[r2SCAN meta-GGA] La2MgCSb in P4/mmm: reflectance (450 nm) = 37 %, reflectance (550 nm) = 36 %, reflectance (633 nm) = 32 %, reflectance (650 nm) = 31 %
[r2SCAN+rVV10] Ba3Nb2S9 in P21/c: electrons per atom (filled shells, Ba 5p) = 6.0, band centre from the valence band top (filled shells, Ba 5p) = -12.16 eV, electrons per atom (filled shells, Nb 4d) = 3.9, electrons per atom (filled shells, S 3p) = 4.7, band centre from the valence band top (filled shells, S 3p) = -2.01 eV